CaTiGa (P4/nmm, no. 129), lattice fixed to that of CaScGa
functional: DFT (PBEsol)
⟨dNN⟩: 2.883 Å
⟨d⟩ from the Ti site to its 4 NNs: 2.667 Å